Relaxed structures from a DFT study of C on Si's site near the interface of nitrided SiO2 on the polar faces of 4H-SiC

They can include metastable forms and reference structures, such as a clean host or a free molecule. Learned potentials proposed many of the starting structures, and made any amorphous part.

A periodic cell (C84H3N13O62Si121, charge +1, net moment 1 μB), relaxed in r2SCAN:
283
Lattice="11.0972 0 0 -0.4268 11.089 0 -0.4669 -0.38 26.8402" pbc="T T T"
O 7.153 6.708 0.097
C 7.991 0.724 0.529
C 2.04 2.055 0.71
C 5.959 6.48 0.73
C 3.244 7.303 0.737
C 0.215 7.965 0.682
C 10.149 2.939 0.771
C 1.24 5.051 0.85
N 5.008 1.383 0.913
N 7.096 3.64 0.927
N 8.455 8.881 0.856
N 5.409 9.568 0.86
N 2.457 10.254 0.927
N 10.575 11.004 0.883
N 4.135 4.242 0.953
N 9.382 5.819 0.974
Si 8.264 7.151 1.249
Si 7.121 10.031 1.244
Si 9.741 1.149 1.3
Si 6.686 1.923 1.335
Si 4.941 7.902 1.349
Si 1.976 8.57 1.337
Si 10.094 9.345 1.296
Si 1.592 0.336 1.365
Si 3.744 2.568 1.378
Si 0.776 3.332 1.418
Si 8.803 4.152 1.4
Si 5.766 4.736 1.388
Si 2.936 5.505 1.436
Si 4.145 10.769 1.363
Si -0.081 6.252 1.472
C 7.967 7.063 3.137
C 1.584 0.387 3.247
C 9.687 1.144 3.197
C 6.712 1.871 3.222
C 4.969 7.801 3.232
C 1.992 8.509 3.228
C 10.139 9.257 3.199
C 7.133 10.041 3.162
C 4.141 10.744 3.245
C 3.711 2.592 3.262
C 0.749 3.34 3.279
C 8.837 4.1 3.261
C 5.839 4.83 3.263
C 2.88 5.569 3.292
C -0.1 6.299 3.311
Si 6.701 8.304 3.817
Si 8.84 10.499 3.834
Si 6.278 0.152 3.866
Si 3.288 0.877 3.899
Si 0.302 1.612 3.88
Si 8.409 2.366 3.871
Si 5.425 3.096 3.891
Si 2.453 3.833 3.914
Si 10.551 4.571 3.908
Si 7.549 5.339 3.857
Si 4.579 6.07 3.901
Si 1.598 6.799 3.916
Si 9.69 7.547 3.861
Si 3.7 9.028 3.885
Si 0.726 9.75 3.88
C 6.699 8.286 5.733
C 8.834 10.49 5.736
C 6.274 0.146 5.765
C 3.288 0.88 5.785
C 0.298 1.615 5.767
C 8.41 2.362 5.762
C 5.43 3.101 5.775
C 2.444 3.841 5.791
C 10.546 4.576 5.782
C 7.554 5.338 5.752
C 4.577 6.069 5.782
C 1.588 6.801 5.796
C 9.677 7.543 5.753
C 3.704 9.018 5.779
C 0.725 9.744 5.769
Si 1.578 0.378 6.396
Si 9.686 1.12 6.381
Si 6.706 1.868 6.404
Si 3.725 2.608 6.407
Si 0.731 3.343 6.401
Si 8.827 4.096 6.383
Si 5.853 4.833 6.402
Si 2.874 5.57 6.412
Si -0.134 6.312 6.393
Si 7.973 7.055 6.393
Si 4.995 7.792 6.401
Si 2.004 8.523 6.426
Si 10.111 9.264 6.393
Si 7.127 10.003 6.386
Si 4.139 10.74 6.412
C 1.578 0.372 8.273
C 9.683 1.111 8.259
C 6.701 1.869 8.292
C 3.728 2.611 8.283
C 0.729 3.345 8.278
C 8.819 4.098 8.258
C 5.845 4.829 8.292
C 2.873 5.57 8.287
C -0.141 6.317 8.27
C 7.975 7.05 8.288
C 4.989 7.785 8.294
C 1.999 8.519 8.318
C 10.112 9.264 8.288
C 7.121 9.999 8.282
C 4.135 10.735 8.305
Si -0.125 -0.1 8.924
Si 7.98 0.634 8.921
Si 4.992 1.374 8.933
Si 2.027 2.087 8.882
Si 10.085 2.846 8.855
Si 7.125 3.6 8.923
Si 4.14 4.334 8.939
Si 1.156 5.104 8.882
Si 9.26 5.812 8.919
Si 6.267 6.553 8.931
Si 3.283 7.287 8.95
Si 0.284 8.028 8.943
Si 8.405 8.777 8.925
Si 5.415 9.501 8.937
Si 2.424 10.243 8.951
C 2.034 2.075 10.743
C 10.075 2.843 10.706
C 1.154 5.113 10.744
C -0.119 -0.093 10.831
C 7.979 0.638 10.819
C 4.984 1.371 10.828
C 7.129 3.603 10.819
C 4.138 4.334 10.848
C 9.261 5.806 10.823
C 6.266 6.551 10.829
C 8.406 8.784 10.821
C 5.406 9.49 10.838
C 3.271 7.277 10.857
C 0.27 8.023 10.853
C 2.414 10.235 10.863
Si 0.721 3.341 11.148
Si 9.699 1.149 11.43
Si 6.692 1.878 11.435
Si 8.855 4.07 11.433
Si 7.98 7.053 11.43
Si 7.111 10.004 11.447
Si 1.579 0.4 11.498
Si 3.695 2.605 11.457
Si 5.855 4.827 11.47
Si 2.835 5.547 11.485
Si -0.133 6.282 11.484
Si 4.977 7.757 11.488
Si 1.975 8.5 11.487
Si 10.108 9.285 11.471
Si 4.131 10.73 11.46
C 0.721 3.333 12.874
C 9.714 1.175 13.331
C 6.674 1.887 13.306
C 7.986 7.063 13.297
C 7.101 10.013 13.336
C 3.676 2.613 13.368
C 8.887 4.055 13.359
C 5.89 4.835 13.386
C 2.812 5.508 13.428
C -0.144 6.257 13.444
C 4.957 7.727 13.413
C 1.954 8.487 13.377
C 10.101 9.315 13.384
C 4.125 10.713 13.354
C 1.579 0.419 13.494
Si 6.245 0.162 13.941
Si 0.346 1.843 13.898
Si 8.395 2.361 13.927
Si 2.201 3.739 13.889
Si -0.387 4.387 13.902
Si 7.645 5.337 13.921
Si 3.671 8.984 13.935
Si 8.795 10.556 13.939
Si 3.322 0.89 14.006
Si 5.411 3.13 13.982
Si 9.66 7.589 13.961
Si 6.687 8.269 13.968
Si 4.54 5.968 14.05
Si 1.55 6.732 14.086
Si 0.705 9.747 14.075
C 0.723 3.304 15.196
H 6.699 8.265 15.45
O 7.912 5.469 15.542
O 3.628 0.969 15.635
O 8.379 2.186 15.57
O 3.47 8.934 15.563
O 8.552 10.732 15.58
N 6.293 0.406 15.689
N 5.365 3.103 15.746
O 4.544 5.686 15.696
N 9.477 7.789 15.68
N 0.719 9.428 15.83
N 1.603 6.79 15.875
Si 7.916 0.745 16.188
Si 5.051 1.464 16.287
H 0.708 3.278 16.285
Si 2.114 8.43 16.299
Si 8.955 6.328 16.432
Si 4.995 4.492 16.72
O 10.322 5.444 16.691
Si 10.452 8.788 16.712
Si 0.567 6.257 17.182
O 6.106 5.146 17.722
O -0.011 7.683 17.741
O 7.911 0.829 17.773
O 3.886 3.929 17.816
O 8.213 6.75 17.781
O 2.565 8.394 17.834
O 4.904 1.52 17.911
O 9.763 9.711 17.859
Si 6.858 6.318 18.531
O 1.052 5.644 18.637
Si 3.989 2.594 18.738
O 5.936 7.642 18.708
O 0.264 0.671 18.898
O 2.521 1.978 19
Si 7.603 0.356 19.271
Si 9.998 10.477 19.257
Si 2.437 8.83 19.365
O 6.014 10.307 19.353
O 2.05 10.4 19.378
Si 1.726 0.73 19.599
O 8.983 -0.246 19.828
Si 5.506 8.803 19.75
O 7.398 5.764 19.952
Si 0.611 6.378 20.048
O 3.916 8.746 20.011
O 7.369 1.713 20.125
O 1.387 7.826 20.113
O 4.632 2.848 20.201
O 10.068 6.237 20.281
O -0.39 9.811 20.604
Si 8.728 5.461 20.814
O 8.934 3.838 20.889
O 1.466 0.835 21.216
O 6.187 8.393 21.16
Si 7.92 2.645 21.337
O 1.174 5.632 21.39
Si 5.15 2.625 21.7
O 6.572 3.377 21.915
Si 0.24 10.651 21.863
O 5.446 1.084 22.116
O 7.736 10.199 22.223
O 8.309 5.93 22.324
O 8.606 1.706 22.468
Si 6.588 9.123 22.522
O 4.023 3.173 22.733
O 10.579 0.037 22.837
O 1.297 9.863 22.827
Si 9.004 0.232 23.02
Si 1.232 5.776 22.982
O 5.336 9.833 23.242
O 2.309 6.899 23.45
Si 5.315 0.267 23.507
O 7.087 7.986 23.534
O 1.812 4.382 23.56
Si 7.597 6.494 23.625
O -0.162 6.141 23.705
O 3.75 0.265 23.824
Si 3.162 3.65 23.982
O 6.221 5.51 24.001
Si 2.125 10.341 24.142
C 5.027 5.781 24.368
O 4.651 7.006 24.476
O 8.619 -0.042 24.586
O 6.167 0.903 24.744
O 4.219 4.821 24.668
Si 3.01 7.466 24.765
O 2.814 9.042 24.844
O 8.572 6.44 24.875
O 1.618 0.104 25.145
O 2.707 2.563 25.068
Si 10.111 6.024 25.107
O 0.009 2.126 25.189
O 8.326 2.347 25.299
O 10.04 4.431 25.409
Si 7.621 0.865 25.502
Si 1.481 1.632 25.686
Si 9.786 2.877 25.795
O 2.652 6.719 26.129
O -0.283 7.142 26.096
H 0.818 4.685 26.6

A periodic cell (C84H3N13O62Si121, charge +1, net moment 1 μB), relaxed in r2SCAN:
283
Lattice="11.0972 0 0 -0.4268 11.089 0 -0.4669 -0.38 26.8402" pbc="T T T"
C 8.005 0.711 0.549
C 2.059 2.07 0.713
C 6.339 6.561 0.726
C 3.359 7.302 0.715
C 0.218 7.95 0.658
C 10.155 2.941 0.798
N 5.025 1.389 0.92
N 7.116 3.618 0.949
N 4.204 4.289 0.947
C 1.237 5.073 0.855
N 8.402 8.813 0.884
N 5.427 9.585 0.88
N 2.472 10.257 0.926
N 10.569 10.984 0.892
N 9.254 5.846 0.994
Si 9.751 1.143 1.319
Si 2.018 8.562 1.316
Si 10.073 9.307 1.294
Si 7.129 10.029 1.269
Si 1.599 0.336 1.363
Si 6.701 1.913 1.353
Si 3.779 2.597 1.371
Si 0.789 3.343 1.427
Si 8.794 4.146 1.426
Si 5.851 4.78 1.408
Si 2.967 5.521 1.427
Si 8.081 7.127 1.417
Si 5.049 7.919 1.382
Si 4.155 10.778 1.37
Si -0.142 6.26 1.461
C 1.598 0.389 3.247
C 9.702 1.143 3.215
C 6.727 1.871 3.239
C 5.012 7.796 3.246
C 2.011 8.504 3.214
C 10.145 9.249 3.204
C 7.148 10.041 3.191
C 3.732 2.606 3.259
C 0.765 3.345 3.289
C 8.848 4.099 3.29
C 5.872 4.845 3.282
C 2.902 5.576 3.289
C -0.103 6.298 3.308
C 7.992 7.07 3.279
C 4.156 10.748 3.252
Si 6.293 0.155 3.885
Si 3.303 0.885 3.898
Si 0.318 1.615 3.888
Si 8.424 2.364 3.892
Si 5.445 3.105 3.899
Si 2.47 3.84 3.917
Si 10.563 4.571 3.921
Si 7.571 5.337 3.919
Si 4.6 6.07 3.915
Si 1.607 6.796 3.907
Si 9.711 7.549 3.908
Si 6.723 8.316 3.886
Si 3.717 9.028 3.884
Si 0.739 9.749 3.873
Si 8.857 10.499 3.853
C 6.289 0.148 5.783
C 3.303 0.885 5.788
C 0.314 1.616 5.776
C 8.425 2.361 5.781
C 5.446 3.105 5.785
C 2.46 3.845 5.796
C 10.561 4.578 5.798
C 7.569 5.334 5.798
C 4.593 6.071 5.796
C 1.601 6.8 5.795
C 9.701 7.546 5.79
C 6.711 8.294 5.782
C 3.72 9.016 5.781
C 0.741 9.745 5.769
C 8.851 10.489 5.755
Si 1.594 0.38 6.402
Si 9.703 1.12 6.397
Si 6.72 1.871 6.419
Si 3.74 2.611 6.415
Si 0.748 3.344 6.411
Si 8.845 4.093 6.409
Si 5.865 4.833 6.426
Si 2.888 5.572 6.42
Si -0.115 6.312 6.413
Si 7.993 7.057 6.425
Si 5.006 7.793 6.424
Si 2.017 8.522 6.428
Si 10.131 9.267 6.414
Si 7.143 10.011 6.415
Si 4.153 10.742 6.42
C 1.593 0.373 8.28
C 9.699 1.113 8.274
C 6.715 1.871 8.307
C 3.742 2.612 8.291
C 0.745 3.345 8.289
C 8.836 4.097 8.28
C 5.857 4.83 8.312
C 2.886 5.571 8.296
C -0.124 6.317 8.288
C 7.991 7.052 8.314
C 5.001 7.786 8.312
C 2.013 8.519 8.323
C 10.129 9.268 8.306
C 7.136 10.004 8.305
C 4.148 10.736 8.313
Si -0.108 -0.097 8.939
Si 7.995 0.638 8.939
Si 5.006 1.375 8.945
Si 2.042 2.087 8.892
Si 10.101 2.846 8.872
Si 7.14 3.601 8.941
Si 1.171 5.103 8.896
Si 9.276 5.812 8.938
Si 6.28 6.555 8.949
Si 8.421 8.78 8.945
Si 4.152 4.335 8.952
Si 3.295 7.288 8.963
Si 0.3 8.029 8.957
Si 5.428 9.504 8.952
Si 2.437 10.243 8.96
C 10.09 2.843 10.722
C -0.105 -0.091 10.845
C 7.993 0.64 10.835
C 4.997 1.372 10.839
C 2.048 2.075 10.753
C 7.143 3.604 10.835
C 1.168 5.113 10.757
C 9.275 5.807 10.84
C 6.279 6.552 10.844
C 8.42 8.786 10.838
C 4.15 4.335 10.86
C 3.283 7.278 10.869
C 0.284 8.024 10.866
C 5.419 9.491 10.851
C 2.427 10.235 10.872
Si 0.736 3.341 11.163
Si 9.713 1.151 11.446
Si 6.705 1.879 11.449
Si 8.869 4.07 11.449
Si 7.994 7.055 11.445
Si 1.593 0.4 11.511
Si 3.707 2.606 11.469
Si 5.868 4.828 11.483
Si 2.847 5.547 11.498
Si -0.119 6.283 11.499
Si 4.989 7.759 11.502
Si 1.988 8.502 11.5
Si 10.123 9.286 11.485
Si 7.125 10.006 11.461
Si 4.143 10.731 11.472
C 0.734 3.334 12.887
C 9.726 1.176 13.347
C 6.686 1.887 13.318
C 7.997 7.064 13.31
C 7.113 10.014 13.349
C 3.688 2.614 13.378
C 8.9 4.056 13.373
C 5.901 4.836 13.397
C 2.823 5.509 13.437
C 4.968 7.729 13.425
C 1.966 8.489 13.389
C 10.114 9.316 13.397
C 4.136 10.714 13.364
C 1.591 0.42 13.505
C -0.131 6.258 13.456
Si 0.359 1.844 13.912
Si 8.406 2.362 13.942
Si 2.214 3.74 13.901
Si -0.375 4.388 13.916
Si 7.655 5.337 13.933
Si 3.682 8.986 13.948
Si 6.256 0.162 13.952
Si 3.333 0.891 14.016
Si 5.422 3.13 13.992
Si 9.672 7.59 13.973
Si 6.698 8.27 13.981
Si 8.807 10.557 13.954
Si 4.55 5.969 14.059
Si 1.562 6.734 14.097
Si 0.716 9.748 14.087
C 0.737 3.306 15.209
H 6.709 8.266 15.463
O 3.637 0.969 15.643
O 8.388 2.186 15.585
O 7.919 5.47 15.553
O 3.48 8.936 15.575
O 8.562 10.733 15.594
N 6.302 0.405 15.698
O 4.544 5.684 15.702
N 9.486 7.79 15.689
N 5.375 3.102 15.754
N 0.729 9.43 15.842
N 1.614 6.792 15.884
Si 7.924 0.745 16.202
Si 5.06 1.462 16.295
H 0.723 3.28 16.299
Si 2.124 8.432 16.312
Si 8.959 6.332 16.442
Si 4.996 4.491 16.726
O 10.327 5.447 16.698
Si -0.637 8.788 16.721
Si 0.575 6.256 17.187
O 6.104 5.152 17.721
O 0 7.684 17.748
O 7.913 0.829 17.787
O 3.887 3.925 17.816
O 8.209 6.761 17.784
O 2.575 8.398 17.846
O 4.909 1.515 17.915
O 9.762 9.704 17.866
Si 6.853 6.325 18.531
O 1.062 5.641 18.639
Si 3.989 2.589 18.737
O 5.932 7.649 18.715
O 0.266 0.665 18.891
O 2.52 1.975 18.993
Si 7.606 0.357 19.286
Si 9.999 10.476 19.262
Si 2.44 8.831 19.379
O 6.015 10.31 19.369
O 2.053 10.4 19.392
Si 1.724 0.731 19.599
O 8.986 -0.246 19.836
Si 5.509 8.805 19.765
O 7.388 5.756 19.944
Si 0.602 6.38 20.042
O 3.918 8.747 20.029
O 7.377 1.716 20.138
O 1.389 7.822 20.119
O 4.637 2.837 20.195
O 10.057 6.245 20.245
O -0.387 9.813 20.608
Si 8.724 5.474 20.804
O 8.927 3.851 20.903
O 1.455 0.849 21.212
O 6.194 8.392 21.172
Si 7.913 2.657 21.349
O 1.131 5.626 21.39
Si 5.138 2.621 21.701
O 6.557 3.379 21.917
Si 0.235 10.665 21.864
O 5.448 1.087 22.131
O 7.711 10.232 22.225
O 8.32 5.986 22.296
O 8.601 1.727 22.489
Si 6.586 9.133 22.533
O 3.976 3.154 22.7
O 10.569 0.048 22.833
O 1.294 9.885 22.829
Si 8.996 0.247 23.026
Si 1.146 5.764 22.985
O 5.32 9.832 23.245
Si 5.312 0.267 23.518
O 2.133 6.944 23.483
O 1.774 4.388 23.552
Si 7.553 6.497 23.588
O 7.117 8.019 23.551
O -0.273 6.074 23.683
O 3.749 0.279 23.839
O 6.151 5.527 23.78
Si 3.136 3.662 23.952
Si 2.12 10.356 24.146
C 4.98 5.792 24.222
O 4.555 7.007 24.203
O 8.627 -0.043 24.595
O 4.2 4.828 24.593
Si 2.99 7.476 24.714
O 6.169 0.886 24.762
O 2.803 9.051 24.84
O 8.476 6.355 24.88
O 2.694 2.584 25.059
Si 10.033 6 25.104
O 1.614 0.117 25.153
O 0 2.129 25.204
O 8.318 2.335 25.328
Si 7.623 0.849 25.517
O 10.014 4.425 25.473
Si 1.482 1.648 25.687
Si 9.775 2.865 25.823
O 2.786 6.725 26.115
O -0.328 7.124 26.071
O 5.919 6.316 26.253
H 0.808 4.693 26.605

A periodic cell (C84H3N13O62Si121), relaxed in r2SCAN:
283
Lattice="11.0972 0 0 -0.4268 11.089 0 -0.4669 -0.38 26.8402" pbc="T T T"
C 5.878 6.375 0.145
O 7.236 6.694 0.15
C 8.001 0.715 0.504
C 2.035 2.042 0.697
C 10.152 2.938 0.742
C 3.191 7.282 0.673
C 0.222 7.966 0.683
C 1.235 5.037 0.828
N 5.425 9.545 0.795
N 5.015 1.368 0.887
N 7.112 3.618 0.872
N 4.114 4.209 0.938
N 8.475 8.877 0.861
N 2.464 10.242 0.914
N 10.582 10.998 0.87
N 9.407 5.811 0.989
Si 4.939 7.826 1.119
Si 5.76 4.732 1.21
Si 7.13 10.017 1.204
Si 1.6 0.328 1.338
Si 9.748 1.145 1.267
Si 6.697 1.91 1.295
Si 3.74 2.545 1.349
Si 8.292 7.145 1.271
Si 1.977 8.56 1.328
Si 10.107 9.341 1.287
Si 4.161 10.745 1.317
Si 0.777 3.321 1.393
Si 8.815 4.148 1.369
Si 2.93 5.487 1.398
Si -0.065 6.247 1.458
C 5.867 4.856 3.142
C 8.001 7.064 3.142
C 5.008 7.759 3.082
C 7.142 10.037 3.131
C 1.598 0.379 3.228
C 9.699 1.139 3.174
C 6.725 1.867 3.187
C 3.723 2.58 3.236
C 8.847 4.091 3.237
C 2.005 8.503 3.216
C 10.157 9.256 3.193
C 4.161 10.73 3.206
C 0.756 3.332 3.26
C 2.889 5.558 3.26
C -0.082 6.293 3.303
Si 6.29 0.147 3.829
Si 8.419 2.36 3.84
Si 5.442 3.11 3.82
Si 7.562 5.338 3.812
Si 4.601 6.062 3.822
Si 6.71 8.295 3.76
Si 3.734 9 3.806
Si 8.851 10.493 3.808
Si 3.306 0.863 3.867
Si 0.314 1.604 3.855
Si 2.464 3.824 3.883
Si 10.561 4.565 3.884
Si 1.616 6.79 3.893
Si 9.713 7.545 3.852
Si 0.744 9.746 3.864
C 6.285 0.144 5.735
C 0.309 1.607 5.748
C 8.421 2.356 5.737
C 5.443 3.108 5.724
C 7.561 5.332 5.718
C 4.592 6.063 5.727
C 9.691 7.538 5.743
C 6.704 8.281 5.692
C 3.728 9.001 5.725
C 8.843 10.484 5.716
C 3.302 0.871 5.76
C 2.454 3.834 5.766
C 10.555 4.57 5.764
C 1.601 6.793 5.777
C 0.739 9.739 5.756
Si 1.591 0.373 6.375
Si 9.695 1.114 6.358
Si 6.713 1.868 6.367
Si 3.74 2.604 6.37
Si 0.741 3.337 6.377
Si 8.834 4.092 6.355
Si 5.862 4.832 6.364
Si 2.89 5.564 6.378
Si -0.122 6.306 6.373
Si 7.98 7.05 6.359
Si 5.008 7.781 6.363
Si 2.023 8.515 6.393
Si 10.123 9.26 6.375
Si 7.133 9.997 6.354
Si 4.153 10.727 6.375
C 9.69 1.108 8.241
C 8.825 4.095 8.236
C 1.587 0.369 8.257
C 6.705 1.866 8.265
C 3.738 2.606 8.256
C 0.737 3.341 8.261
C 5.851 4.825 8.265
C 2.884 5.565 8.262
C -0.132 6.313 8.255
C 7.98 7.046 8.264
C 4.997 7.778 8.267
C 2.012 8.514 8.294
C 10.12 9.262 8.273
C 7.126 9.993 8.258
C 4.142 10.726 8.277
Si 10.091 2.844 8.835
Si -0.117 -0.102 8.907
Si 7.984 0.631 8.896
Si 4.999 1.367 8.908
Si 2.037 2.084 8.862
Si 7.13 3.596 8.899
Si 4.148 4.329 8.916
Si 1.166 5.1 8.863
Si 9.266 5.809 8.897
Si 6.273 6.549 8.907
Si 3.292 7.281 8.928
Si 0.294 8.025 8.923
Si 8.411 8.773 8.904
Si 5.421 9.495 8.913
Si 2.432 10.237 8.931
C 2.04 2.072 10.728
C 10.079 2.841 10.69
C 1.16 5.111 10.73
C -0.115 -0.095 10.818
C 7.98 0.636 10.801
C 4.987 1.366 10.811
C 7.131 3.6 10.802
C 4.141 4.33 10.833
C 9.264 5.805 10.807
C 6.269 6.548 10.812
C 3.275 7.273 10.842
C 0.275 8.021 10.838
C 8.408 8.782 10.805
C 5.407 9.486 10.821
C 2.418 10.229 10.849
Si 0.726 3.338 11.133
Si 9.701 1.147 11.413
Si 6.693 1.875 11.421
Si 3.699 2.601 11.445
Si 8.856 4.068 11.418
Si 7.983 7.051 11.416
Si 7.112 10.003 11.432
Si 1.584 0.396 11.486
Si 5.858 4.825 11.457
Si 2.839 5.544 11.476
Si -0.129 6.281 11.472
Si 4.979 7.754 11.476
Si 1.977 8.495 11.478
Si 10.111 9.282 11.458
Si 4.133 10.726 11.45
C 0.722 3.332 12.86
C 9.713 1.174 13.316
C 6.672 1.887 13.297
C 8.886 4.055 13.347
C 7.984 7.063 13.285
C 7.098 10.015 13.323
C 3.678 2.611 13.36
C 5.89 4.835 13.376
C 2.813 5.506 13.428
C -0.146 6.256 13.438
C 4.954 7.726 13.405
C 1.951 8.481 13.373
C 10.099 9.312 13.374
C 4.123 10.71 13.351
C 1.582 0.417 13.488
Si 6.241 0.164 13.94
Si 0.346 1.841 13.885
Si 8.394 2.36 13.917
Si 2.201 3.736 13.88
Si -0.389 4.385 13.891
Si 7.644 5.338 13.914
Si 3.664 8.979 13.937
Si 8.793 10.556 13.928
Si 3.324 0.891 14.009
Si 5.411 3.132 13.982
Si 9.655 7.589 13.961
Si 6.685 8.27 13.956
Si 4.544 5.967 14.052
Si 1.543 6.725 14.098
Si 0.702 9.743 14.072
C 0.72 3.301 15.183
H 6.696 8.268 15.437
O 7.903 5.475 15.535
O 3.634 0.98 15.638
O 8.381 2.184 15.56
O 3.453 8.921 15.565
O 8.547 10.733 15.567
N 6.287 0.418 15.688
N 5.366 3.116 15.749
O 4.563 5.693 15.7
N 9.458 7.794 15.679
N 0.707 9.423 15.826
N 1.582 6.779 15.894
Si 7.914 0.745 16.186
Si 5.051 1.482 16.307
H 0.703 3.275 16.272
Si 2.097 8.419 16.311
Si 8.94 6.331 16.44
Si 5.008 4.504 16.741
O 10.309 5.447 16.686
Si 10.431 8.8 16.715
Si 0.535 6.261 17.223
O 6.122 5.143 17.75
O -0.04 7.698 17.745
O 7.909 0.821 17.768
O 3.89 3.948 17.829
O 8.217 6.735 17.802
O 2.535 8.374 17.846
O 4.92 1.563 17.934
O 9.748 9.733 17.859
Si 6.872 6.311 18.584
O 0.955 5.649 18.699
O 5.94 7.635 18.717
Si 3.989 2.626 18.781
O 0.26 0.681 18.894
O 2.53 1.964 18.98
Si 7.582 0.365 19.273
O 6.003 10.303 19.347
Si 9.985 10.496 19.267
Si 2.411 8.812 19.385
O 2.031 10.386 19.37
Si 1.725 0.727 19.595
O 8.968 -0.222 19.837
Si 5.499 8.797 19.761
O 7.406 5.78 20.012
O 3.902 8.735 20.001
O 7.336 1.734 20.1
Si 0.567 6.364 20.149
O 1.351 7.82 20.135
O 4.551 2.923 20.27
O 10.032 6.234 20.48
O -0.4 9.834 20.609
O 8.913 3.828 20.974
Si 8.658 5.455 20.995
O 1.474 0.843 21.207
O 6.181 8.386 21.157
Si 7.877 2.628 21.354
O 1.224 5.62 21.441
Si 5.094 2.735 21.786
O 6.561 3.403 21.919
Si 0.243 10.671 21.872
O 5.354 1.172 22.138
O 7.831 10.035 22.268
O 8.507 1.607 22.446
O 8.107 5.823 22.493
Si 6.579 9.061 22.552
O 10.583 0.084 22.83
O 1.294 9.878 22.829
O 4.107 3.359 22.897
Si 8.996 0.166 23.015
Si 1.317 5.815 23.04
O 5.359 9.906 23.175
O 2.383 6.97 23.433
Si 5.295 0.307 23.502
O 6.9 7.903 23.587
O 1.886 4.466 23.704
O -0.107 6.186 23.713
O 3.743 0.259 23.858
Si 7.43 6.422 23.853
Si 3.27 3.806 24.201
Si 2.111 10.339 24.163
O 8.614 -0.066 24.587
O 6.24 5.538 24.606
O 6.168 0.924 24.738
Si 3.03 7.476 24.816
O 8.636 6.613 24.888
O 4.615 7.082 24.888
O 2.773 9.059 24.892
O 1.584 0.122 25.135
O 2.732 2.563 25.101
O 4.155 4.817 25.137
Si 10.124 6.084 25.087
O 0.027 2.185 25.172
O 8.346 2.344 25.265
C 5.088 5.84 25.339
O 9.991 4.479 25.384
Si 7.627 0.872 25.477
Si 1.493 1.658 25.663
Si 9.79 2.915 25.761
O 2.374 6.742 26.105
O -0.282 7.171 26.115
H 0.805 4.681 26.578
